| Formula | Case | Functional | Remark | Mean O–host bond length with O one atomic layer below the topmost layer [Å] |
|---|---|---|---|---|
| clean GaN(11-20) | neutral O atom on N's site, 1.14 nm² cell | r2SCAN+rVV10 | the dopant has lost some of that site's bonds | 1.94 |